First-principles data

## MoZrO₅ in Pm, biaxially strained by +1% in the (010) plane
PBE results
remark: doubtful: the k-points may have missed a band edge, or a crossing of bands
electron band mass: 0.72 m0

## As2SiO5 in Cmc21
LDA results
electron band mass: 0.66 m0

## GaTe, ultrathin sheet
rev-vdW-DF2 results
electron band mass: 0.28 m0

## ordered Ba₀.₅Sr₀.₅ZrO₃ in Fm3̄m
PBE results
electron band mass: 0.47 m0

## InS, sheet, +0.75% uniaxial strain in its plane, at right angles to a shortest lattice vector
TPSS results
electron band mass: 0.25 m0

## InGa5P3As3 in P3m1, at 4.5 GPa
PBE results
remark: doubtful
electron band mass: 0.10 m0

## HgCu₂SiS₄ in I4̄
PBEsol results
electron band mass: 0.12 m0

## ordered ZnS₀.₈Se₀.₂ in R3m, under uniaxial strain of -1.5% in the [112̄0] direction
PBE results
electron band mass: 0.15 m0

## TiAlSnLaO₆ in F4̄3m
PBEsol results
electron band mass: 1.35 m0

## chalcopyrite ZnSnP2 in I-42d
PBE results
electron band mass: 0.07 m0

## PbLi₂GeS₄ in I4̄, in the Li₂PbGeSe₄ lattice
PBE+D3(BJ) results
electron band mass: 1.15 m0

## ordered Cd₀.₈Zn₀.₂Se in I4̄m2
PBEsol results
electron band mass: 0.06 m0

## AlBN₂ in Cm, biaxially strained by -0.5% in the (001) plane
PW91 results
electron band mass: 0.76 m0

## HgZnS2 in P63mc, at 3 GPa
GLLB-SC results
electron band mass: 0.12 m0

## TiMg₂SiO₆ in R3, under uniaxial strain of -2% in the [11̄00] direction
PBE results
electron band mass: 2.20 m0

## SnAl₂O₅ in Pnma
PBEsol results
electron band mass: 0.36 m0

## Al2AsSb in P3m1
PBEsol results
remark: doubtful: the gap is so narrow that the bands may be inverted
electron band mass: 0.10 m0

## ordered W₀.₂₅Mo₀.₇₅S₂ in P6̄m2, biaxially strained by +1% in the (0001) plane
GFN1-xTB (tight binding) results
remark: doubtful: it relaxed to a cell whose proportions differ from the given one's by over 8%
electron band mass: 0.84 m0

## BaSnZr2O6 in Pmm2
PBEsol results
electron band mass: 0.77 m0

## Pb₂OF₅ in C2/m
LDA results
electron band mass: 0.54 m0

## Be2ZnCdO4 in Pm, -0.5% uniaxial strain along [100]
PBEsol results
electron band mass: 0.31 m0

## Zn₂CaP₂ in P3̄m1, +1.5% biaxial strain parallel to (112̄0), zero out-of-plane strain
PBEsol results
electron band mass: 0.32 m0

## ScNa₃F₂Cl₄ in I4/mmm
PBE results
remark: doubtful
electron band mass: 2.66 m0

## Zn2GeSiN4 in Pc, +1.5% biaxial strain in the (010) plane
revPBE+D3(BJ) results
electron band mass: 0.26 m0

## ordered SrS₀.₂₅Se₀.₇₅ in R3̄m
PBE results
electron band mass: 0.40 m0

## RuTiO₃ in R3c, at p = 7.5 GPa
PW91 results
electron band mass: 1.23 m0

## ordered PbTi₀.₅Zr₀.₅O₃ in Pmm2
PBE results
remark: doubtful
electron band mass: 1.18 m0

## SnGeSi₄O₁₂ in C2, biaxially strained by +2% in the (001) plane
revPBE+D3 results
electron band mass: 0.70 m0

## PbCsBrCl₂ perovskite in P4/mmm, biaxially strained by -1% in the (100) plane
PBEsol results
electron band mass: 0.18 m0

## ordered Sc₀.₂₅Al₀.₂₅Ga₀.₅N in Pm, +5.4% shear deformation between [001] and [100]
PBEsol results
electron band mass: 0.26 m0

## ordered Sn₀.₂₅Si₀.₂₅Ge₀.₅O₂ in P1̄, biaxially strained by +1% in the (001) plane
PBEsol results
electron band mass: 0.21 m0

## GaAl2N2Sb in P21
LAK results
electron band mass: 0.29 m0